Computed values

We ran PET-OMAD-S (machine-learned potential) on C1 Hf2 N1 Nb2 [Cmmm] and found that its incompressibility is 208 GPa.

We ran r2SCAN on Cd1 Pb1 S1 Te1 [R3m] and found that its incompressibility is 26 GPa.

When MgCdZn4Te6 [P3m1] is calculated with PET-OMAD-S (machine-learned potential), the incompressibility is 44 GPa.

When Au1 Sb1 Sn1 [F$\bar{4}$3m] is calculated with PBEsol+D3, the incompressibility is 84 GPa.